* Ba1 Pd1 Si3 [I4mm, tetragonal], substitutional Sn on the Si site (5-fold site), sublattice concentration 1/15: r²SCAN DOS within ~0.4 eV of E$_F$ 0.325 states/eV per atom
* (1 1 1)-oriented K2PtCl6-type Rb$_2$HfCl$_6$ surface, 11.7 Å thick layer: HSE computed band-gap energy 5.64 eV
* (0 0 1)-oriented Fe6 Ni2 Pt1 surface [C2/m, monoclinic], 10.5 Å thick layer: GGA-PBEsol DOS within ~0.2 eV of E$_F$ 1.065 states/eV per atom, degree of spin polarisation around E$_F$ -42.17 %, maximum site-projected spin moment 2.907 μ_B
* Cu1 Ga1 Hg2 S4 [I-42m, tetragonal]: r²SCAN unit-cell parameter a 5.546 Å, lattice parameter c 11.50 Å, crystal density 6.222 g/cc, mean distance to the closest neighbouring atom 2.372 Å, mean nearest-neighbour (NN) distance of sulfur for a coordination number of 4 2.437 Å
* Ba1 F4 Mg1, (010)-oriented slab, film thickness ~7 Å: HISS conduction band minimum below the vacuum level 0.96 eV
* (11-20)-oriented Al4 Cd1 S1 Sb4 surface [R3m, rhombohedral], 8.7 Å thick layer: SevenNet-0 (machine-learned potential) surface energy γ 0.39 J/m²
* Al1 Ga1 In2 P4 [Pc, monoclinic], neutral Al self-interstitial, 32-atom cell, μ$_i$ = μ$_i$(pure element): r²SCAN formation enthalpy 3.13 eV
* Bi2MoO6 [C2/m]: r²SCAN mean nearest-neighbour (NN) distance of molybdenum for a coordination number of 6 1.937 Å
* Co1 Fe10 Ni1 [P-1, triclinic]: GGA-PBEsol (remark: doubtful: it relaxed to a cell whose proportions differ from the given one's by over 8%) formation enthalpy 0.02 eV/atom
* Ba2LaRuO6 [P-1], Co substituting for Ru, 1 in 4: HSE (remark: not the ground state; doubtful: it includes the strain energy of another functional's geometry) substitutional energy 2.53 eV
* (0 0 1)-oriented Ba1 Ge2 In4 surface [P4$_2$/mnm, tetragonal], 4.5 Å thick layer: PET-OMat-S (machine-learned potential) (remark: doubtful) surface energy γ 0.40 J/m²
* Ga3 Ru1 Tb1 [Pm-3m, cubic], neutral O at an interstitial site, supercell of 30 atoms: r²SCAN DOS within ~0.4 eV of E$_F$ 0.469 states/eV per atom, degree of spin polarisation around E$_F$ -20.03 %, net magnetic moment of the simulation cell (spin only) 36.14 μ_B, maximum site-projected spin moment 5.881 μ_B
* MoSi3C4 [Pmm2], neutral Mo vacancy, 32-atom cell, from the pure elements: r²SCAN formation enthalpy 2.29 eV
* Cs8AgAu3Bi4 [C2/m]: r²SCAN hole effective mass (harmonic mean over directions) 1.528 mₑ, ΔH$_{mix}$ relative to Cs$_2$AuBi (Cmcm) and Cs$_2$AgBi (Cmcm) 0.897 meV/atom
* Ca2 O3 Zn1 [Immm, orthorhombic]: HSE unit-cell parameter a 3.253 Å, b-axis lattice constant 4.704 Å, lattice parameter c 9.722 Å, crystal density 4.321 g/cc, mean distance to the closest neighbouring atom 2.243 Å, shortest interatomic distance d$_{min}$ 2.205 Å
* Cr4SnS8 [F-43m], (110) surface, 10.6 Å film: HSE12s net spin moment 0.82 μB per atom
* Al1 Mg1 Nb1 Ru1 [F-43m, cubic], neutral Ru-on-Al antisite, supercell of 32 atoms: SOGGA11-X net magnetic moment of the simulation cell (spin only) 5 μ_B, maximum site-projected spin moment 2.511 μ_B
* Ca1 S2 Y1 [P4/mmm, tetragonal]: PET-OMat-S (machine-learned potential) atomic volume 21.9 A^3/atom
* (11-20)-oriented Ag2 Al2 Co1 surface [R3m, rhombohedral], 8.4 Å thick layer: HSE work function 4.30 eV
* Ba1 P1 Pd1 [P-6m2, hexagonal], neutral Ba-on-Pd antisite, 24-atom cell, μ$_i$ = μ$_i$(pure element): r2SCAN+SOC formation enthalpy 2.04 eV
* Mg2 Se2 Te3 Zn3 [R3m, rhombohedral]: r²SCAN hole effective mass (harmonic mean over directions) 0.348 mₑ
* Ir1 Si1 Sr1 [P2$_1$3, cubic]: PET-MAD-S 1.6 (machine-learned potential) bulk modulus 98 GPa
* Al4 Ir1 Pt3 Y2 [P-4m2, tetragonal], substitutional In on the Al site (site 1 of 3), sublattice concentration 1/16: r²SCAN DOS within ~0.4 eV of E$_F$ 0.500 states/eV per atom
* (0 1 0)-oriented Pb5 S3 Te2 surface [R-3m, rhombohedral], 8.7 Å thick layer: SOGGA conduction band minimum below the vacuum level 3.45 eV